Calculated properties

crystal & space group & case & functional & remark & result \\
\hline
O-modified H:Si0.5Ge0.5(100)-(2×1) (13.1 O adsorbed per nm², initially one H per dimer atom) & - & removal of one surface atom as SiH(g), 1.23 nm² surface cell & RPBE//r2SCAN+rVV10 & not checked against measurements; a rebuilt layer, which a real surface needn't reach; an upper bound; one random arrangement of the alloy & removal energy at the easiest site found, with any ligands taken from the surface 4.84 eV \\
low quartz (silicon dioxide) & - & Cd substituting for Si (Cd(Si)), spin state with total moment 4 μB for defect charge +2 and 3 μB for defect charge +1, metastable form of the defect at charge +1 & DD-r2SCAN & the same atoms are lower as another defect; the spin is unsure & mass-weighted displacement ΔQ between charge states +2 and +1 4.39 amu^½ Å; maximum atomic displacement between charge states +2 and +1 0.33 Å \\
clean Mo(110) surface & - & Mo(C6H6)2 adsorbed on a full inhibitor layer of butanethiol (bound by BuSH → C4H9S* + ½ H2; 5.9 per nm²), 1.54 nm² supercell & r2SCAN+rVV10 & not checked against measurements; a structure isn't fully relaxed & energy change on adsorption of the intact molecule (negative if bound) -0.38 eV \\
Ruddlesden-Popper Sr2TiO4 with 2 La for Sr and 2 Sc for Ti in 4 formula units & - & lowest arrangement found, stress-free, space group Pc, the ideal Ruddlesden-Popper cell's axes a ≤ b & PBEsol on r2SCAN+rVV10 geometries & not checked against measurements & avg. O Born effective charge (BEC, aa component) -2.72 e; mean Born charge of oxygen in the b direction -2.72 e; mean O Born charge Z* parallel to the c axis -2.64 e \\
perovskite-type BaTiO3 & - & (111) film, -2% epitaxial strain, R3m structure, pseudocubic cell with a ≤ b ≤ c & PBEsol & the same calculation in r2SCAN+rVV10 missed its lab check; the cell is polar, so this may be a frozen ferroelectric's response; r2SCAN+rVV10 missed a lab check of how strain shifts anatase's soft mode & wavenumber of the soft transverse optical phonon polarised along a 178 cm-1; soft-mode frequency (E ∥ b) 178 cm-1; frequency of the c-polarised soft phonon 178 cm-1; relative contribution of the soft mode to the lattice dielectric constant along a 0.16; relative contribution of the soft mode to the lattice dielectric constant along b 0.16; proportion of the ionic dielectric response along c arising from the soft phonon 0.65 \\
InGaZnO4 in a low-density amorphous state at 4.75 g/cm³ & - & O atom (neighbours Zn at 1.99 Å (which has 4 O), Zn at 2.12 Å (4 O), In at 2.13 Å (3 O), In at 2.19 Å (5 O); 2.62 Å from the defect) at an O vacancy (charge +1; the missing O was bonded to 3 In and 1 Ga; nearest metals In at 2.3 Å, Ga at 2.3 Å, In at 2.4 Å, In at 2.5 Å and In at 3.6 Å) & LAK on r2SCAN geometries & not checked against measurements; a learned potential made the glass; this form is never the stable one in HSE06 & oxygen-17 isotropic hyperfine coupling (HFC) -38.3 MHz; principal ¹⁷O hyperfine coupling constant of smallest magnitude -28.5 MHz; principal ¹⁷O HFCC (middle in magnitude) -28.7 MHz; largest-magnitude ¹⁷O A-tensor principal component -57.5 MHz \\
Si substituting for Rh at the Σ3 (111)[1-10] symmetric tilt grain boundary in RhAl with the CsCl structure & - & area per solute atom of 0.61 nm² & PBEsol & not checked against measurements; the solute relaxes over 1 Å off that site & solute segregation energy to the energetically preferred site from a substitutional site in bulk RhAl (negative if bound) -2.19 eV \\
perovskite SrTiO3 with 1 Ti replaced by In and 1 O by F in a supercell of 4 formula units & - & most stable configuration found, fully relaxed, P1 symmetry, pseudocubic a ≤ b ≤ c, clamped single-domain values at 0 K & LDA & the same calculation in r2SCAN+rVV10 missed its lab check; the cell is polar, so this may be a frozen ferroelectric's response; omits the quantum motion that keeps real SrTiO3 non-polar & large-signal permittivity along a over ±1 MV/cm 80.3; change in a-axis polarization from 0 to 1 MV/cm for the field polarity with the smaller response 6.57 μC cm⁻²; stored energy density at 1 MV/cm along a (stiffer field polarity) 3.08 J/cm³; dielectric polarisation induced along a by a 1 MV cm⁻¹ field in the higher-permittivity sense 7.48 μC cm⁻²; volumetric energy density on charging to 1 MV cm⁻¹ in the dielectrically softer sense along a 3.65 J/cm³ \\
isolated F⁰–Ru⁰ atom pair & - & collision: head-on, energy: CM frame, electronic state: lowest found & scalar-relativistic PBE0 & not checked against measurements & r_min at 1000 eV 0.4611 Å; r_min at 3000 eV 0.3014 Å \\
S segregant at the Ta-terminated Ir(111)/WC-type TaN(0001) coincidence interface & - & A = 1.02 nm² per solute, coincidence lattice of 16:13 surface meshes, azimuthal rotation 13.9°, TaN strained by 2.7% and 2.7% & r2SCAN & not checked against measurements; an idealized interface, with no sites tried inside the TaN & solute segregation energy to the lowest-energy site from a substitutional site in bulk Ir (negative if bound) -1.10 eV \\
Al3Zr & I4/mmm & Mg on Al's site, the 4d Al site, D023 structure & r2SCAN + defect scattering theory & not checked against measurements & isotropic average of the dilute-limit defect resistivity per at.% 2.52 μΩ cm per at.%; specific residual resistivity along the a axis (dilute limit) 1.39 μΩ cm per at.%; dilute-limit defect resistivity per at.% for current along c 4.78 μΩ cm per at.% \\
β-Si3N4(0001) with NH2 and NH coverages of 6.0 and 6.0 nm⁻² & - & band of the bend of NH bonded to two Si (mixed with the torsion of NH2 bonded to Si; the 4th highest in wavenumber of 4 such; one mode per cell) at the reacting site before the step N-HfCl3* + NH3 → N-HfCl2(NH2)* + HCl (earlier: HfCl4 binds at N-H and loses Cl as HCl), cell area 1.5 nm² & PBEsol & not checked against measurements & IR intensity per cell with the field normal to the surface 0.0 km/mol \\
a-In-Ga-O (cation ratio In:Ga = 1:5) & - & Ga atom (bonded to 4 O; 3.79 Å from the defect) at an O vacancy holding one H (charge +1; as H on metal; the missing O was bonded to 1 In and 2 Ga; nearest metals Ga at 1.8 Å, In at 2.2 Å, Ga at 2.3 Å, Ga at 3.4 Å and Ga at 3.7 Å) & LAK on r2SCAN geometries & such values missed their lab check; a learned potential made the glass & nuclear quadrupole coupling constant C_Q of ⁷¹Ga -21.9 MHz \\
electron-impact dissociative attachment of HfOI2 gas forming HfI2 and O⁻ & - & - & ωB97M-V//ωB97X-D3(BJ) & not checked against measurements; spin-contaminated & thermodynamic threshold energy at 0 K 5.85 eV \\
hexagonal gallium(III) nitride & - & Ga vacancy next to Si substituting for Ga (V(Ga)–Si(Ga)), at the lowest point of the migration energy curve & PBEsol & a rival form or path lies close; not checked against measurements & min eig(Pij), elastic dipole tensor, q = -2, EF − E_VBM = 0 (positive for expansion) -5.5 eV; intermediate principal value of the elastic dipole tensor (positive = expansive) for charge state -2, Fermi level at the VBM -5.3 eV; highest principal component of the elastic dipole tensor, P_max (charge state -2, Fermi level at the valence band maximum, positive for expansion of the host) 0.7 eV \\
gaseous NbBr2 & - & name: niobium dibromide & r2SCAN-D4//ωB97X-D3(BJ) & not checked against measurements & VIE 8.31 eV; adiabatic IE 7.82 eV; electron affinity at the fixed neutral geometry 1.43 eV \\
additional copper atom in the amorphous CaMgSi2O6 matrix & - & EF halfway between the valence and conduction band edges & r2SCAN & not checked against measurements; a learned potential made the glass & stable charge state q 1 e \\
V_O near the SiO2/Si0.75Ge0.25(110) interface, Si0.75Ge0.25 strained to Si & - & within a-SiO2, 0.6 Å beyond interface 2, first shell of 2 Si & r2SCAN & one site in one model; shallow levels aren't counted & q (E_VBM ≤ EF ≤ E_CBM, Si0.75Ge0.25) 0.00 e \\
H/Si(001)-(2×1) (fully covered apart from the reacting sites) & - & band of the antisymmetric stretch of H bonded to B and Si (mixed with the symmetric stretch of H bonded to B and Si; one mode per cell) at the reacting site after the step B2H6(g) → BH3* + BH3(g) (at the two atoms of one dimer (bare Si and bare Ge)), cell area 2.4 nm² & rev-vdW-DF2 & not checked against measurements; the product may have lower forms & IR intensity per cell with the field normal to the surface 5.2 km/mol \\
reaction AlH3(N(CH3)3)* → AlH2(N(CH3)3)* + H* on Al/Ni-terminated NiAl(110) precovered with 1.2 acac per nm² & - & 1.64 nm² cell, acac: acetylacetonate & harmonic transition-state theory on r2SCAN+rVV10//rev-vdW-DF2 & the same calculation in rev-vdW-DF2 missed its lab check on clean surfaces' barriers; may be too fast, as any rise to the separated fragments isn't counted & log10(k1/s⁻¹), forward step, T = 200 °C 13.0; log10(k1/s⁻¹), forward step, T = 300 °C 13.1; log10(k1/s⁻¹), forward step, T = 400 °C 13.1; log10 of the reactive sticking probability at 300 °C, assuming no blocking by the layer 0.0 \\
zinc blende Al0.67Sc0.33N with Ca on 6.25% of the cation sites and compensating vacancies on 2.08% of the N sites & - & stress-free, one quasi-random Al29Sc16Ca3N47 cell & HSE06 on r2SCAN+rVV10 geometries & this method missed its lab check & calculated bandgap (counting any defect levels) 2.42 eV \\
bare TiN(100) & - & surface Ti atom (bonded to 5 N, and to N of the adsorbate; 0.1 Å below the adsorbate-free surface's top heavy atom) beside reacted N2O (split into N2 (on Ti) and O (on Ti)), coverage 0.86 per nm² & r2SCAN+rVV10 & other products may be lower & shortest Ti–N bond length 2.08 Å; longest Ti–N bond 2.13 Å; Ti–N(ads) bond length 2.21 Å \\
substitutional Sb on one Si site 0.4 Å below the Si-terminated ZrSi2(021) surface & - & axes c < a < b & rev-vdW-DF2 & - & Sb height above the topmost atoms of the clean surface -0.01 Å; Sb displacement from the ideal lattice site 0.40 Å; Sb–Si nearest-neighbour distance 2.80 Å; Sb–Zr nearest-neighbour distance 2.96 Å; Sb Bader charge -0.45 e; maximum host-atom displacement 0.05 Å \\
gas-phase dissociation Mo(NCMe)2⁺ → Mo(NCMe) + MeCN⁺ & - & NCMe: acetonitrile & ωB97M-V//ωB97X-D3(BJ) & not checked against measurements & E_diss at 0 K 8.46 eV \\
the gas-phase reaction Si(CH3)3(OH) → Si(CH3)2(O) + CH4 & - & - & optB88-vdW//PBE0-D3(BJ) & the same calculation in ωB97M-V missed its lab check on main-group barriers & ΔH‡_298 (single step) 235.6 kJ/mol \\
4H-SiC & P63mc & Mg on Si's site, 4H polytype, charge +1, spin 3/2, on the quasi-cubic site of Si, about C3v symmetry, nucleus: Si with 4 C at 1.86 to 1.88 Å, 1.86 Å from the atom with the most spin, mean of 6 alike & PBEsol on HSE06 geometries & the isotropic part lacks core polarization & ²⁹Si a_iso 5.96 MHz; ²⁹Si dipolar hyperfine coupling T (A∥ = a_iso + 2T) -0.36 MHz \\
tantalum-doped 2H-MoSe2 (P63/mmc) at a doping level of 5.0×10²⁰ atoms/cm³ (3.12% Mo-site substitution) & - & bulk layered crystal, periodic array of neutral dopants, at the undoped r2SCAN+rVV10 lattice, site symmetry -6m2 & r2SCAN+rVV10 & not checked against measurements & average first-shell distance around tantalum 2.563 Å; displacement of the Ta atom from its ideal lattice site 0.00 Å; average first-nearest-neighbor (1NN) distance at the host site prior to substitution 2.530 Å \\
the reaction CH3CO* → CH3C* + O* on Co/Si-terminated CoSi2(110) & - & - & harmonic transition-state theory on r2SCAN+rVV10//rev-vdW-DF2 & the same calculation in rev-vdW-DF2 missed its lab check on barriers & log10(k1/s⁻¹), forward step, T = 200 °C 6.2; log10(k1/s⁻¹), forward step, T = 300 °C 7.3; log10(k1/s⁻¹), forward step, T = 400 °C 8.1; log10 of the site-normalized backward rate constant in s⁻¹ at unit coverages, 300 °C -4.7 \\
the reaction CH3CHNCH3* → CH3CNCH3* + H* on RuAl(100) & - & - & non-spin-polarized r2SCAN+rVV10//rev-vdW-DF2 in VASP & the same calculation in rev-vdW-DF2 missed its lab check; these minima needn't be the lowest & Ea,fwd (from the adjacent pre-TS minimum) 0.449 eV; reverse activation energy relative to the adjacent product-side local minimum 0.457 eV \\
bond scission of adsorbed SiFCH3 that gives CH3* and SiF* on Si-terminated WSi2(112) with the tetragonal crystal structure & - & - & r2SCAN+rVV10//rev-vdW-DF2 & not checked against measurements; the surface itself rearranges & energy of reaction with all species adsorbed separately -0.13 eV \\
L12 HfRh3 & - & geometry optimized at the r²SCAN level & r2SCAN & - & ρ₀λ product (constant mean free path approximation) 7.42 ×10⁻¹⁶ Ω m² \\
the gas-phase dissociative electron attachment e⁻ + GeH(OMe) → GeH⁻ + OCH3 & - & - & B2GP-PLYP-D3(BJ)//ωB97X-D3(BJ) & not checked against measurements & thermodynamic threshold energy at 0 K 2.75 eV \\